Computed values

optB88-vdW//rev-vdW-DF2 gives the reaction Ni(cyclo[CCHCHCHCH])(Cp)* → Ni(Cp)* + cyclo[CCHCHCHCH]* on Ni/Si-terminated NiSi(010) (axes b < a < c) (remark: this method puts whole depositions too far uphill; an adsorbate's ring lies on the surface, and has nearly left its metal) a ΔE_rxn (species adsorbed separately) of -0.57 eV. DFT-HSE06 predicts that a regular As-As bond near the interface of Al2O3 on As-terminated GaAs(001) (1.0 Å into the GaAs from interface 1, the upper As-terminated (001) face of GaAs against Al2O3, at a site bonded to 1 As + 2 Ga) (remark: one site in one model; one charge is only metastable; this method missed its lab check) has a 0/-1 trap level above the GaAs valence band edge of 1.52 eV, a conduction band minimum of GaAs minus the (0/-1) charge transition level of -0.28 eV, a defect level (0/-1) above EV of a-Al₂O₃ of 5.50 eV and an energy from the 0/-1 transition level up to the amorphous Al₂O₃ CBM of -0.07 eV. r2SCAN with a full core hole predicts that an O atom (neighbours Ga at 1.89 Å (which has 4 O), Zn at 1.97 Å (4 O), Zn at 2.01 Å (4 O), In at 2.25 Å (6 O); 3.89 Å from the defect) at an O vacancy (charge +2; the missing O was bonded to 1 In, 1 Ga and 1 Zn; nearest metals Zn at 2.7 Å, Zn at 2.7 Å, Ga at 2.8 Å, In at 3.1 Å and Ga at 3.6 Å) in amorphous In-Ga-Zn oxide (In:Ga:Zn = 2:1:2) (remark: such values missed their lab check; a learned potential made the glass; includes a lasting rearrangement of the glass) has an O K-edge NEXAFS onset shift referenced to the same atom without the defect of 1.02 eV and an O K-edge absorption centroid shift relative to the same atom without the defect of 0.12 eV. HISS gives a Si dangling bond (Si_2O≡Si•) near the interface of the HfO₂/SiO₂ stack with Si(001) (model 2) (0.5 Å into the Si from interface 1, the upper (001) face of Si against SiO2, total charge 0, reaction: Si• + H2O → Si-OH + H) (remark: one path at one site in one model; the released atom ends up bonded, not free; not checked against measurements) a forward activation energy of 0.55 eV, a back-reaction barrier, Eb,rev of 2.33 eV and a reaction energy (negative = exothermic) of -1.77 eV. r2SCAN + harmonic transition-state theory predicts that interstitial Ar diffusion in orthorhombic rhodium silicide (RhSi) [#62] (parallel to [010], the direction of highest diffusivity, at equilibrium Ar replaces one Si and pushes it off its site) (remark: not checked against measurements; the small cell strains the interstitial, raising its energy; the small cell strains the saddle, raising its energy; one saddle of the network is mostly a move of host atoms, with an assumed prefactor; a lower path may have been missed; most of the impurity would be trapped at vacancies, so a measured diffusivity would be lower) has a log10 diffusivity (m²/s, T = 100 °C) of -27.0, a log10 diffusivity (m²/s, T = 400 °C) of -18.0, a log10 diffusivity (m²/s, T = 800 °C) of -13.9, an activation energy for diffusion from the Arrhenius slope at 400 °C of 1.48 eV and a base-10 logarithm of the Arrhenius prefactor for diffusion in m²/s at 400 °C of -6.9. TASK predicts that N on O's site near the interface of amorphous HfO2 on amorphous InGaZn4O7 (2.7 Å into the amorphous InGaZn4O7 from interface 1) (remark: one site in one model; includes a wider rearrangement of the stack; an unsure charge correction; its depth differs with its charge; the same calculation in HSE06 missed its lab check) has a defect level (+4/0) above EV of a-InGaZn₄O₇ of 1.06 eV and a defect level (+4/-1) above EV of a-InGaZn₄O₇ of 1.08 eV. r2SCAN on r2SCAN+rVV10 geometries gives an N atom (bonded to 2 C and Si, and to Hf of the surface) of intact adsorbed SiH3(NMe2) on amorphous HfO2 with 6.7 OH per nm² (coverage 0.84 per nm²) (remark: one small patch, and a learned potential made the glass) a Bader effective charge of nitrogen in the ground state of -1.51 e, a N Bader charge (core-hole state, incl. hole charge) of -1.32 e and an extra electrons in the adsorbate's Bader volumes with the core hole relative to the ground state (overestimate of charge transfer) of 0.15. HSE06 on r2SCAN geometries gives an O atom (bonded to 3 In and 1 Ga; 3.00 Å from the defect) at an O vacancy (charge 0; the missing O was bonded to 2 In and 1 Ga; nearest metals In at 1.5 Å, In at 1.8 Å, Ga at 2.2 Å, In at 3.6 Å and Ga at 3.7 Å) in In-Ga-Zn oxide (amorphous, 3:2:1 metal atomic ratio) (remark: such values missed their lab check; a learned potential made the glass; the structure isn't a minimum in HSE06) a nuclear quadrupole coupling constant C_Q of ¹⁷O of -3.26 MHz. RPBE gives a single Al atom adsorbed on V(110) (remark: the same calculation in r2SCAN+rVV10 missed its lab check on metal adatoms; the slab's magnetism may be an artefact) an adsorption energy relative to the free atom (negative = bound) of -3.202 eV. optB88-vdW//rev-vdW-DF2 gives the reaction SiH3N(CH3)2* → N(CH3)2* + SiH3* on Si-terminated NiSi2(111) precovered with 3.5 N(CH3)2 per nm² (A = 1.15 nm²) (remark: the same calculation in rev-vdW-DF2 missed its lab check on clean surfaces' barriers; the layer rearranges into a higher form than its reference, and a lower one may exist) a forward activation barrier from the adsorbed reactant of 1.56 eV and an ETS relative to the gas-phase reactant of 0.92 eV. DD-r2SCAN predicts that a vacancy on the O sublattice (V_O) in rhombohedral LAO (M_tot = 1 μ_B at q = +1, M_tot = 0 μ_B at q = 0) has a (+/0) level relative to the valence band maximum of 4.48 eV and a (+/0) level's depth below the conduction band minimum of 1.76 eV. ωB97M-V/C-PCM//B3LYP-D4 predicts that the aqueous Si-H bond oxidation of an edge Si(OH)-H on a Si₁₀ cluster model of H-terminated Si(100), by H₂O₂ (with HCl) (3 extra explicit H2O, preassociated etchant at 1 mol/L, multistep oxidation) (remark: this method missed its lab check; in ωB97M-V/SMD it lies below a neighboring minimum, so is no barrier from that side) has a ΔG of TS2 vs. separated reactants (H transfer, 25 °C) of 37.4 kJ mol⁻¹.